| compound | case | theory | remark | log10 of the net rate per site in s⁻¹ at 150 °C, ignoring competing reactions | log10 of the net rate per site in s⁻¹ at 250 °C, ignoring competing reactions | log10 of the net rate per site in s⁻¹ at 350 °C, ignoring competing reactions |
|---|---|---|---|---|---|---|
| amorphous SiO2 with 4.1 OH per nm² | reaction O-H* + Mo(NtBu)2(NMe2)2 → O-Mo(NtBu)2(NMe2)* + HNMe2 (Mo(NtBu)2(NMe2)2 = bis(tert-butylimido)bis(dimethylamido)molybdenum) at a full inhibitor layer of butylphosphonic acid (bound by BuPO3H2 + OH* → PC4H10O3* + H2O; 3.4 per nm²), less one molecule per cell,, 1.45 nm² cell, gas at 10 Pa | transition-state theory on optB88-vdW//r2SCAN+rVV10 | not checked against measurements; a lower path may exist; one patch of a glass that a learned potential made; the slab has a lower form; with estimated vibrations | -8.6 | -5.4 | -4.6 |